First-principles data

formula  symmetry  method  result
Ba2MgAu3Ge4  P-4m2  r2SCAN meta-GGA  avg. Bader charge (Ba) 1.29 e; avg. Bader charge (Mg) 1.52 e; avg. Bader charge (Au) -0.91 e; avg. Bader charge (Ge) -0.34 e
MgIn3Ga4  C2/m  r2SCAN meta-GGA  avg. Bader charge (Mg) 1.48 e; avg. Bader charge (In) -0.04 e; avg. Bader charge (Ga) -0.34 e
La2Al3Ge4  Cmce  r2SCAN meta-GGA  ρλ along the worst axis 53.0 ×10⁻¹⁶ Ω m²
C15 Laves phase BaRh2  -  r2SCAN meta-GGA  magnetization M 0.17 μB per atom